Simulation summary

## Mn at the coincidence interface of Mo(110) with two sheets of graphene, most stable site, one solute atom per 1.12 nm², matched at 16:22 surface cells, rotated by 6.2°, graphene strained by -0.1% and -2.6%
r2SCAN+rVV10 results
remark: an idealized interface, with no sites tried inside the graphene
shortest Mn-Mo distance from the solute: 2.69 Å
shortest Mn-C distance from the solute: 3.05 Å
Q_Bader(Mn solute): 0.34 e
μ_Hirshfeld(Mn solute): 3.74 μB
Voronoi volume VV of solute Mn: 16.9 Å3